Calculated properties

low-density a-InGaZnO4 (ρ = 4.75 g/cm³), Zn atom (bonded to 4 O; 3.70 Å from the defect) at interstitial H (charge -1; as a hydroxyl; nearest metals Ga at 2.5 Å, Zn at 2.5 Å, Ga at 2.9 Å, Zn at 2.9 Å and Zn at 3.2 Å)
functional: r²SCAN
remark: not checked against measurements; a learned potential made the glass; metals trap two of the electrons, and in HSE06 such forms are almost never as stable as charge +1; includes a lasting rearrangement of the glass; without the cell's charged background, about 0.2 eV higher per unit of positive charge; with the core hole its sign may differ
initial-state Zn 1s binding-energy shift (relative to its element's mean in the defect-free film): 0.07 eV
initial-state Zn 1s binding-energy shift (relative to the same atom without the defect): -0.15 eV

amorphous In-Ga-Zn-O (In:Ga:Zn = 1:1:4), Zn atom (bonded to 4 O; 3.56 Å from the defect) at an O vacancy holding two H (charge 0; as two H on metals; the missing O was bonded to 4 Zn; nearest metals Zn at 1.9 Å, Zn at 2.0 Å, Zn at 2.1 Å, Zn at 2.1 Å and Zn at 3.7 Å)
functional: r²SCAN
remark: not checked against measurements; a learned potential made the glass; includes a lasting rearrangement of the glass; with the core hole its sign may differ
initial-state Zn 1s binding-energy shift (relative to its element's mean in the defect-free film): 0.01 eV
initial-state Zn 1s binding-energy shift (relative to the same atom without the defect): 0.22 eV

amorphous In-Ga-Zn-O (In:Ga:Zn = 2:2:1), Zn atom (neighbours O at 1.91, 1.93, 1.98 and 2.08 Å; nearest metal Zn at 2.87 Å), pristine structure from quench run 1
functional: r²SCAN
remark: not checked against measurements; a learned potential made the glass
initial-state Zn 1s binding-energy shift (relative to its element's mean in the defect-free film): 0.21 eV

In-Zn-O in the amorphous phase (In:Zn at. ratio 1:3), Zn atom (bonded to 4 O; 3.67 Å from the defect) at interstitial H (charge -1; as H on metal; nearest metals Zn at 1.8 Å, Zn at 1.9 Å, In at 2.1 Å, Zn at 2.9 Å and Zn at 3.0 Å)
functional: r²SCAN
remark: not checked against measurements; a learned potential made the glass; usually not the lowest form at this charge; without the cell's charged background, about 0.2 eV higher per unit of positive charge; with the core hole its sign may differ
initial-state Zn 1s binding-energy shift (relative to its element's mean in the defect-free film): 0.12 eV
initial-state Zn 1s binding-energy shift (relative to the same atom without the defect): 0.04 eV

amorphous In-Ga-Zn-O (In:Ga:Zn = 2:1:2), Zn atom (bonded to 4 O; 2.73 Å from the defect) at interstitial H (charge +1; as a hydroxyl; nearest metals In at 2.5 Å, Zn at 2.7 Å, In at 2.8 Å, Ga at 2.9 Å and In at 3.1 Å)
functional: r²SCAN
remark: not checked against measurements; a learned potential made the glass; without the cell's charged background, about 0.2 eV higher per unit of positive charge; with the core hole its sign may differ
initial-state Zn 1s binding-energy shift (relative to its element's mean in the defect-free film): -0.04 eV
initial-state Zn 1s binding-energy shift (relative to the same atom without the defect): 0.11 eV

Ga-Zn-O in the amorphous phase (Ga:Zn at. ratio 2:1), Zn atom (bonded to 4 O; to 5 O without the defect; 2.90 Å from the defect) at interstitial H (charge -1; as a hydroxyl; nearest metals Ga at 2.4 Å, Ga at 2.4 Å, Ga at 2.5 Å, Ga at 2.5 Å and Ga at 2.6 Å)
functional: r²SCAN
remark: not checked against measurements; a learned potential made the glass; metals trap two of the electrons, and in HSE06 such forms are almost never as stable as charge +1; without the cell's charged background, about 0.2 eV higher per unit of positive charge; with the core hole its sign may differ
initial-state Zn 1s binding-energy shift (relative to its element's mean in the defect-free film): 0.33 eV
initial-state Zn 1s binding-energy shift (relative to the same atom without the defect): 0.49 eV

amorphous In-Ga-Zn-O (In:Ga:Zn = 2:1:3), Zn atom (bonded to 5 O; to 4 O without the defect; 3.95 Å from the defect) at interstitial H (charge +1; as a hydroxyl; nearest metals Zn at 2.3 Å, Zn at 2.4 Å, Ga at 2.5 Å, In at 2.9 Å and In at 2.9 Å)
functional: r²SCAN
remark: not checked against measurements; a learned potential made the glass; without the cell's charged background, about 0.2 eV higher per unit of positive charge; with the core hole its sign may differ
initial-state Zn 1s binding-energy shift (relative to its element's mean in the defect-free film): 0.10 eV
initial-state Zn 1s binding-energy shift (relative to the same atom without the defect): -0.16 eV

amorphous In-Ga-Zn-O (In:Ga:Zn = 1:3:2), Zn atom (bonded to 4 O; 2.88 Å from the defect) at interstitial H (charge -1; as H on metal; nearest metals Ga at 1.6 Å, Ga at 2.5 Å, Zn at 2.8 Å, Zn at 2.9 Å and Zn at 3.4 Å)
functional: r²SCAN
remark: not checked against measurements; a learned potential made the glass; usually not the lowest form at this charge; includes a lasting rearrangement of the glass; without the cell's charged background, about 0.2 eV higher per unit of positive charge; with the core hole its sign may differ
initial-state Zn 1s binding-energy shift (relative to its element's mean in the defect-free film): -0.40 eV
initial-state Zn 1s binding-energy shift (relative to the same atom without the defect): -0.06 eV

amorphous In-Ga-Zn oxide (In:Ga:Zn = 1:1:2), Zn atom (bonded to 4 O; 3.63 Å from the defect) at interstitial H (charge -1; as a hydroxyl; nearest metals Zn at 2.3 Å, Zn at 2.4 Å, In at 2.5 Å, Ga at 2.6 Å and Ga at 2.8 Å)
functional: r²SCAN
remark: not checked against measurements; a learned potential made the glass; it may ionize in a larger cell; metals trap two of the electrons, and in HSE06 such forms are almost never as stable as charge +1; without the cell's charged background, about 0.2 eV higher per unit of positive charge; with the core hole its sign may differ
initial-state Zn 1s binding-energy shift (relative to its element's mean in the defect-free film): 0.54 eV
initial-state Zn 1s binding-energy shift (relative to the same atom without the defect): -0.02 eV

amorphous In-Ga-Zn-O (In:Ga:Zn = 2:1:1), Zn atom (bonded to 4 O; 3.62 Å from the defect) at an O vacancy holding two H (charge +2; as one H on metal and a hydroxyl; the missing O was bonded to 1 In, 1 Ga and 1 Zn; nearest metals Ga at 1.8 Å, Zn at 2.1 Å, In at 2.1 Å, Ga at 3.0 Å and Zn at 3.6 Å)
functional: r²SCAN
remark: not checked against measurements; a learned potential made the glass; includes a lasting rearrangement of the glass; without the cell's charged background, about 0.2 eV higher per unit of positive charge; with the core hole its sign may differ
initial-state Zn 1s binding-energy shift (relative to its element's mean in the defect-free film): 0.28 eV
initial-state Zn 1s binding-energy shift (relative to the same atom without the defect): 0.21 eV

amorphous In-Ga-Zn-O (In:Ga:Zn = 5:1:3), Zn atom (bonded to 4 O; 3.84 Å from the defect) at an O vacancy (charge 0; the missing O was bonded to 2 In and 2 Zn; nearest metals Zn at 1.7 Å, Zn at 1.8 Å, In at 2.4 Å, In at 2.7 Å and Zn at 2.7 Å)
functional: r²SCAN
remark: not checked against measurements; a learned potential made the glass; with the core hole its sign may differ
initial-state Zn 1s binding-energy shift (relative to its element's mean in the defect-free film): 0.07 eV
initial-state Zn 1s binding-energy shift (relative to the same atom without the defect): 0.08 eV

amorphous In-Ga-Zn-O (In:Ga:Zn = 3:1:2), Zn atom (bonded to 4 O; 3.54 Å from the defect) at an O vacancy holding one H (charge +1; as H on metal; the missing O was bonded to 2 In, 1 Ga and 1 Zn; nearest metals Zn at 2.0 Å, In at 2.1 Å, Ga at 2.3 Å, In at 2.5 Å and Zn at 3.2 Å)
functional: r²SCAN
remark: not checked against measurements; a learned potential made the glass; without the cell's charged background, about 0.2 eV higher per unit of positive charge; with the core hole its sign may differ
initial-state Zn 1s binding-energy shift (relative to its element's mean in the defect-free film): 0.41 eV
initial-state Zn 1s binding-energy shift (relative to the same atom without the defect): 0.06 eV

In-Zn-O in the amorphous phase (In:Zn at. ratio 1:5), Zn atom (bonded to 4 O; 3.19 Å from the defect) at interstitial H (charge -1; as H on metal; nearest metals Zn at 1.6 Å, Zn at 1.7 Å, Zn at 2.7 Å, Zn at 2.7 Å and Zn at 2.8 Å)
functional: r²SCAN
remark: not checked against measurements; a learned potential made the glass; usually not the lowest form at this charge; without the cell's charged background, about 0.2 eV higher per unit of positive charge; with the core hole its sign may differ
initial-state Zn 1s binding-energy shift (relative to its element's mean in the defect-free film): 0.27 eV
initial-state Zn 1s binding-energy shift (relative to the same atom without the defect): -0.15 eV

Ga-Zn-O in the amorphous phase (Ga:Zn at. ratio 1:2), Zn atom (bonded to 4 O; 2.50 Å from the defect) at interstitial H (charge +1; as a hydroxyl; nearest metals Ga at 2.4 Å, Zn at 2.5 Å, Zn at 2.5 Å, Zn at 2.6 Å and Zn at 2.8 Å)
functional: r²SCAN
remark: not checked against measurements; a learned potential made the glass; includes a lasting rearrangement of the glass; without the cell's charged background, about 0.2 eV higher per unit of positive charge; with the core hole its sign may differ
initial-state Zn 1s binding-energy shift (relative to its element's mean in the defect-free film): -0.11 eV
initial-state Zn 1s binding-energy shift (relative to the same atom without the defect): 0.40 eV

amorphous In-Zn oxide (In:Zn = 1:1), Zn atom (bonded to 4 O; 2.62 Å from the defect) (the lower in shift of 2 such) at interstitial H (charge +1; as a hydroxyl; nearest metals Zn at 2.5 Å, Zn at 2.6 Å, Zn at 2.6 Å, Zn at 2.7 Å and Zn at 2.7 Å)
functional: r²SCAN
remark: not checked against measurements; a learned potential made the glass; the structure isn't a minimum in HSE06; includes a lasting rearrangement of the glass; without the cell's charged background, about 0.2 eV higher per unit of positive charge; with the core hole its sign may differ
initial-state Zn 1s binding-energy shift (relative to its element's mean in the defect-free film): -0.24 eV
initial-state Zn 1s binding-energy shift (relative to the same atom without the defect): -0.09 eV